Calculated properties

TaIn3 (space group #139) by r²SCAN => volume 20.7 Å³/atom
NaGeCl3 (space group #161) by GAM => volume 30.4 Å³/atom